Simulation summary

At the r2SCAN level, an O atom (bonded to 1 In, 1 Ga and 2 Zn; to 1 Ga and 2 Zn without the defect; 3.91 Å from the defect) at interstitial H (charge -1; as H on metal; nearest metals Zn at 1.7 Å, Ga at 1.8 Å, Ga at 3.0 Å, Zn at 3.3 Å and Ga at 3.3 Å) in amorphous InGaZnO4 (cooled at 3 K/ps) (remark: such values missed their lab check; a learned potential made the glass; usually not the lowest form at this charge; includes a lasting rearrangement of the glass) shows a ¹⁷O QCC (C_Q) of 2.93 MHz and an EFG asymmetry parameter η of 0.12.
According to r2SCAN with semicore states, an O atom (bonded to 3 Ga at 1.88 to 1.99 Å) in a-Ga-Zn-O (cation ratio Ga:Zn = 5:1) (no defects, quench #2) (remark: such values missed their lab check; a learned potential made the glass) has a ¹⁷O QCC (C_Q) of 4.81 MHz.
At the LAK on r2SCAN geometries level, an O atom (bonded to 4 In; 2.58 Å from the defect) at an O vacancy holding two H (charge 0; as two H on metals; the missing O was bonded to 4 In; nearest metals In at 2.0 Å, In at 2.2 Å, In at 2.3 Å, In at 2.6 Å and In at 3.7 Å) in amorphous-phase In2O3 (remark: such values missed their lab check; a learned potential made the glass) shows a ¹⁷O QCC (C_Q) of -1.09 MHz.
According to LAK on r2SCAN geometries, an O atom (bonded to 3 Ga; 3.99 Å from the defect) at interstitial H (charge -1; as a hydroxyl; nearest metals Ga at 2.6 Å, Ga at 2.6 Å, Ga at 2.8 Å, Ga at 2.9 Å and Ga at 3.1 Å) in amorphous-phase Ga2O3 (remark: such values missed their lab check; a learned potential made the glass; metals trap two of the electrons, and in HSE06 such forms are almost never as stable as charge +1; includes a lasting rearrangement of the glass) has a ¹⁷O QCC (C_Q) of 4.51 MHz.
According to LAK on r2SCAN geometries, an O atom (bonded to 1 In and 3 Ga; 3.73 Å from the defect) at an O vacancy (charge 0; the missing O was bonded to 1 In and 2 Ga; nearest metals In at 1.6 Å, Ga at 1.7 Å, Ga at 2.1 Å, Ga at 3.5 Å and Ga at 3.7 Å) in amorphous In-Ga-Zn-O (In:Ga:Zn = 1:2:1) (remark: such values missed their lab check; a learned potential made the glass) has a ¹⁷O QCC (C_Q) of -2.24 MHz.
At the r2SCAN level, an O atom (bonded to 4 In; 3.60 Å from the defect) at interstitial H (charge +1; as a hydroxyl; nearest metals Ga at 2.5 Å, In at 2.7 Å, Ga at 2.9 Å, Ga at 3.2 Å and In at 3.2 Å) in a-In-Ga-O (cation ratio In:Ga = 3:1) (remark: such values missed their lab check; a learned potential made the glass) shows a ¹⁷O QCC (C_Q) of 2.84 MHz and an EFG asymmetry parameter η of 0.32.
According to LAK on r2SCAN geometries, an O atom (bonded to 1 In, 1 Ga and 2 Zn; 3.81 Å from the defect) at interstitial H (charge -1; as a hydroxyl; nearest metals Zn at 2.3 Å, Zn at 2.5 Å, Zn at 2.7 Å, In at 2.7 Å and In at 2.8 Å) in amorphous In-Ga-Zn-O (In:Ga:Zn = 4:2:3) (remark: such values missed their lab check; a learned potential made the glass; it may ionize in a larger cell; metals trap two of the electrons, and in HSE06 such forms are almost never as stable as charge +1) has a ¹⁷O QCC (C_Q) of -1.79 MHz.
At the LAK on r2SCAN geometries level, an O atom (neighbours Ga at 1.84 Å (which has 4 O), Zn at 1.92 Å (4 O), In at 2.17 Å (6 O), In at 2.59 Å (5 O); 2.63 Å from the defect) at an O vacancy (charge 0; the missing O was bonded to 2 In and 1 Ga; nearest metals In at 1.6 Å, In at 1.8 Å, In at 2.7 Å, Ga at 2.8 Å and Ga at 3.4 Å) in amorphous In-Ga-Zn-O (In:Ga:Zn = 2:1:1) (remark: such values missed their lab check; a learned potential made the glass) shows a ¹⁷O QCC (C_Q) of -2.18 MHz and an EFG asymmetry parameter η of 0.79.
At the HSE06 on r2SCAN geometries level, an O atom (bonded to 2 In and 1 Zn; 3.30 Å from the defect) at interstitial H (charge +1; as a hydroxyl; nearest metals In at 2.3 Å, Zn at 2.5 Å, In at 2.6 Å, Zn at 3.0 Å and In at 3.1 Å) in amorphous In-Ga-Zn-O (In:Ga:Zn = 2:1:3) (remark: such values missed their lab check; a learned potential made the glass) shows a ¹⁷O QCC (C_Q) of 3.91 MHz.
According to HSE06 on r2SCAN geometries, an O atom (bonded to 2 Ga and 1 Zn at 1.82 to 2.00 Å) (the higher in coupling of 2 such) in amorphous In-Ga-Zn-O (In:Ga:Zn = 1:3:2) (no defects, quench #7) (remark: such values missed their lab check; a learned potential made the glass) has a ¹⁷O QCC (C_Q) of 5.88 MHz.
At the r2SCAN level, an O atom (bonded to 1 Ga and 3 Zn; 3.48 Å from the defect) at interstitial H (charge -1; as a hydroxyl; nearest metals Ga at 2.3 Å, In at 2.7 Å, In at 2.7 Å, Zn at 3.1 Å and In at 3.2 Å) in amorphous In-Ga-Zn-O (In:Ga:Zn = 3:1:2) (remark: such values missed their lab check; a learned potential made the glass; metals trap two of the electrons, and in HSE06 such forms are almost never as stable as charge +1; includes a lasting rearrangement of the glass; the sign means little, as η is near 1) shows a ¹⁷O QCC (C_Q) of -3.51 MHz and an EFG asymmetry parameter η of 0.91.
According to HSE06 on r2SCAN geometries, an O atom (bonded to 2 In and 1 Ga; 1.76 Å from the defect) at interstitial H (charge -1; as a hydroxyl; nearest metals In at 2.6 Å, In at 2.7 Å, In at 2.9 Å, In at 2.9 Å and Ga at 3.2 Å) in amorphous In-Ga-Zn-O (In:Ga:Zn = 3:2:1) (remark: such values missed their lab check; a learned potential made the glass; it may ionize in a larger cell; metals trap two of the electrons, and in HSE06 such forms are almost never as stable as charge +1) has a ¹⁷O QCC (C_Q) of 5.14 MHz.
According to r2SCAN, an O atom (bonded to 1 In and 2 Ga; 2.63 Å from the defect) at an O vacancy holding one H (charge +1; as H on metal; the missing O was bonded to 1 In and 3 Ga; nearest metals Ga at 1.8 Å, In at 2.0 Å, Ga at 2.5 Å, Ga at 2.7 Å and Ga at 3.0 Å) in a-In-Ga-O (cation ratio In:Ga = 1:1) (remark: such values missed their lab check; a learned potential made the glass) has a ¹⁷O QCC (C_Q) of 5.14 MHz and an EFG asymmetry parameter η of 0.32.
According to LAK on r2SCAN geometries, an O atom (bonded to 2 Ga and 1 Zn at 1.83 to 1.97 Å) in amorphous In-Ga-Zn-O (In:Ga:Zn = 1:4:1) (no defects, quench #2) (remark: such values missed their lab check; a learned potential made the glass) has a ¹⁷O QCC (C_Q) of 5.05 MHz.
According to r2SCAN, an O atom (neighbours Zn at 1.88 Å (which has 4 O), Zn at 1.90 Å (4 O), In at 2.13 Å (5 O); 3.12 Å from the defect) at an O vacancy holding one H (charge -1; as H on metal; the missing O was bonded to 1 In, 1 Ga and 2 Zn; nearest metals Zn at 2.1 Å, In at 2.3 Å, Zn at 2.3 Å, Ga at 2.5 Å and Ga at 3.4 Å) in amorphous In-Ga-Zn oxide (In:Ga:Zn = 1:1:2) (remark: such values missed their lab check; a learned potential made the glass; metals trap two of the electrons, and in HSE06 such forms are almost never as stable as charge +1; includes a lasting rearrangement of the glass) has a ¹⁷O QCC (C_Q) of 3.32 MHz and an EFG asymmetry parameter η of 0.74.
At the LAK on r2SCAN geometries level, an O atom (bonded to 4 Zn; 3.03 Å from the defect) at interstitial H (charge -1; as a hydroxyl; nearest metals Zn at 2.2 Å, Zn at 2.4 Å, Zn at 2.4 Å, In at 2.6 Å and Zn at 2.7 Å) in amorphous In-Zn oxide (In:Zn = 1:3) (remark: such values missed their lab check; a learned potential made the glass; it may ionize in a larger cell; metals trap two of the electrons, and in HSE06 such forms are almost never as stable as charge +1; includes a lasting rearrangement of the glass) shows a ¹⁷O QCC (C_Q) of -3.05 MHz.
At the LAK on r2SCAN geometries level, an O atom (bonded to 3 In; 2.69 Å from the defect) at an O vacancy (charge +2; the missing O was bonded to 4 In; nearest metals In at 2.1 Å, In at 2.4 Å, In at 2.5 Å, In at 2.6 Å and Zn at 3.7 Å) in amorphous In-Ga-Zn-O (In:Ga:Zn = 5:1:3) (remark: such values missed their lab check; a learned potential made the glass) shows a ¹⁷O QCC (C_Q) of 4.56 MHz.
At the LAK on r2SCAN geometries level, an O atom (bonded to 3 Ga; 3.50 Å from the defect) at interstitial H (charge -1; as a hydroxyl; nearest metals Zn at 2.5 Å, Ga at 2.6 Å, Zn at 2.6 Å, Zn at 2.6 Å and Zn at 2.6 Å) in a-Ga-Zn-O (cation ratio Ga:Zn = 1:1) (remark: such values missed their lab check; a learned potential made the glass; it may ionize in a larger cell; metals trap two of the electrons, and in HSE06 such forms are almost never as stable as charge +1; includes a lasting rearrangement of the glass) shows a ¹⁷O QCC (C_Q) of 5.39 MHz.
At the HSE06 on r2SCAN geometries level, an O atom (of a hydroxyl; neighbours Zn at 2.07 Å (which has 4 O), In at 2.16 Å (5 O), In at 2.20 Å (6 O); H at 0.966 Å; 0.97 Å from the defect) at interstitial H (charge +1; as a hydroxyl; nearest metals Zn at 2.5 Å, Zn at 2.6 Å, In at 2.6 Å, In at 2.6 Å and Zn at 2.8 Å) in a-In-Zn-O (cation ratio In:Zn = 1:2) (remark: such values missed their lab check; a learned potential made the glass) shows a ¹⁷O QCC (C_Q) of -6.75 MHz and an EFG asymmetry parameter η of 0.29.
At the r2SCAN level, an O atom (bonded to 1 Ga and 2 Zn; 3.41 Å from the defect) at an O vacancy holding one H (charge -1; as H on metal; the missing O was bonded to 4 In; nearest metals In at 1.7 Å, In at 2.2 Å, In at 2.3 Å, In at 2.6 Å and In at 3.7 Å) in amorphous In-Ga-Zn-O (In:Ga:Zn = 5:1:6) (remark: such values missed their lab check; a learned potential made the glass; it may ionize in a larger cell; metals trap two of the electrons, and in HSE06 such forms are almost never as stable as charge +1) shows a ¹⁷O QCC (C_Q) of 3.95 MHz and an EFG asymmetry parameter η of 0.64.
According to HSE06 on r2SCAN geometries, an O atom (bonded to 2 In and 1 Ga; 3.26 Å from the defect) at an O vacancy holding one H (charge -1; as H on metal; the missing O was bonded to 2 In and 1 Zn; nearest metals Ga at 1.1 Å, Zn at 1.8 Å, Zn at 2.0 Å, In at 3.3 Å and Zn at 3.4 Å) in amorphous In-Ga-Zn-O (In:Ga:Zn = 3:1:1) (remark: such values missed their lab check; a learned potential made the glass; it may ionize in a larger cell; metals trap two of the electrons, and in HSE06 such forms are almost never as stable as charge +1) has a ¹⁷O QCC (C_Q) of -3.82 MHz.